Computed values

Compound; Symmetry; System; Functional; Remark; Result
an extra Li atom in amorphous Si2N2O; -; charge +1, mean over cells' lowest sites; r2SCAN; "a learned potential made the glass; the guest binds to a flaw of the glass in some cells"; "electrons lost by Li according to Bader charge analysis 0.91 e; total magnetisation 0 μ_B"
gallium mononitride; F-43m; Li interstitial at the (111) ISF, q = +1; r2SCAN; -; "lithium Bader net charge at the most energetically favourable site within the fault 0.85 e; nearest-neighbour distance of Li at the lowest-energy site in the fault 1.939 Å; Q_Bader(Li), far from the fault 0.84 e; nearest-neighbor distance of Li far from the fault 1.912 Å"